Computed values

Compound & Symmetry & System & Method & Remark & Result \\
\hline
monoclinic HfO2 & P21/c & Ti on Hf's site, charge -2, spin 1, about C1 symmetry, nucleus: O with 3 Hf at 2.10 to 2.18 Å and 1 Ti at 2.25 Å, 2.25 Å from the atom with the most spin & DD-PBE0 on HSE06 geometries & the sign means little, as η is near 1 & quadrupole coupling eQVzz/h of ¹⁷O -0.64 MHz \\
alpha-quartz SiO2 & P3221 & P on Si's site, charge 0, spin 1/2, about C2 symmetry, nucleus: O with 1 Si at 1.62 Å and 1 P at 1.67 Å, 1.67 Å from the atom with the most spin, mean of 2 alike & r²SCAN on HSE06 geometries & this charge is never the stable one & quadrupole coupling eQVzz/h of ¹⁷O -5.94 MHz; net spin on the atom (in its Voronoi cell) 0.176 electrons \\